DFT results

| Compound | System | Functional | Remark | Energy change on ligand uptake [eV] |
|---|---|---|---|---|
| F-terminated α-Al2O3(0001) (10.2 F/nm²) | reaction Al(acac)2* + F* + Hacac(g) → Al(acac)3* + HF(g) at a top Al atom (originally bonded to 3 F and 3 O), restructured surface, 1.37 nm² supercell | rev-vdW-DF2//r2SCAN+rVV10 | not checked against measurements; a state may be metastable; crowded by its periodic images; the starting site has a lower form; the surface has many rebuilt forms, and lower ones may exist | 0.29 |
| fluorinated monoclinic HfO2(-111), with 18.3 F per nm² | reaction Hf* + F* + Hacac(g) → Hf(acac)* + HF(g) at a top Hf atom (originally bonded to already come out onto the surface, 6.3 Å from its site, and has 6 F), in a rebuilt form of the surface, 1.31 nm² cell | RPBE//r2SCAN+rVV10 | not checked against measurements; the surface has many rebuilt forms, and lower ones may exist; the surface is metastable, as it has a lower form | 0.45 |
| InF3(01-12) | reaction In(NMe2)* + F* + Ga(NMe2)3(g) → In(NMe2)2* + GaF(NMe2)2(g) at a top In atom (originally bonded to 6 F), surface area of 1.17 nm² per cell | HSE06-D3(BJ)//r2SCAN+rVV10 | not checked against measurements | 0.10 |
| alpha-AlF3 (01-12) slab with one surplus AlF3 formula unit on the surface | reaction Al(acac)2* + F* + Sn(acac)2(g) → Al(acac)3* + SnF(acac)(g) at the added Al atom (originally bonded to 5 F), surface area of 1.92 nm² per cell | ωB97M-V//r2SCAN+rVV10 | not checked against measurements; a state may be metastable; crowded by its periodic images | -0.52 |